Calculated properties

BaSr$_5$V$_2$O$_8$(AsO$_4$)$_2$ (No. 2) / r2SCAN / total (electronic + ionic) dielectric constant: 21
TlGa$_9$(OH)$_{10}$F$_{20}$ (No. 2) / r2SCAN / theoretical density: 4.87 g/cc / E$_{compound}$ − E$_{competing}$ phases: 11 meV per atom / energy of cohesion: 4.10 eV per atom